Simulation summary

Task: estimate the r2SCAN on HSE06 geometries result for Ag in an interstitial position in low quartz (silicon(IV) oxide) (charge +2, spin 1/2, about C2 symmetry, nucleus: O with 2 Si at 1.69 Å and 1 Ag at 2.06 Å, 2.06 Å from the atom with the most spin, mean of 2 alike).
Answer: ¹⁷O CQ 5.99 MHz and Voronoi spin population of the atom 0.128 electrons

Q: What does DFT (r2SCAN) give for a Zn atom (bonded to 4 O; 2.98 Å from the defect) at interstitial H (charge -1; as a hydroxyl; nearest metals Ga at 2.6 Å, In at 2.7 Å, In at 2.7 Å, In at 2.9 Å and Zn at 3.0 Å) in low-density amorphous InGaZnO4 (5.24 g/cm³) (remark: such values missed their lab check; a learned potential made the glass; metals trap two of the electrons, and in HSE06 such forms are almost never as stable as charge +1; includes a lasting rearrangement of the glass)?
A: The ⁶⁷Zn quadrupolar coupling constant C_Q is -28.5 MHz and the asymmetry parameter of the nuclear quadrupole interaction is 0.79.

Task: estimate the transition-state theory on optB88-vdW//r2SCAN+rVV10 result for the reaction Hf(NMe2)4 → C8H23HfN4* + H* (by C-H scission; Hf(NMe2)4 = tetrakis(dimethylamido)hafnium) at a full inhibitor layer of 2,2,6,6-tetramethyl-3,5-heptanedione (enol) (bound by Hthd → C11H19O2* + ½ H2; 1.9 per nm²), less one molecule per cell, on bare Ru(0001) (1.57 nm² cell, gas at 10 Pa) (remark: not checked against measurements; with estimated vibrations).
Answer: Arrhenius activation energy of the reaction from the adsorbed state at 250 °C 0.45 eV, log10 k_fwd (k_fwd in s⁻¹, adsorbed reactant) at 250 °C 8.8, base-10 logarithm of the reverse rate coefficient in s⁻¹ at 250 °C 9.2 and log10 of the reaction probability at 250 °C -0.7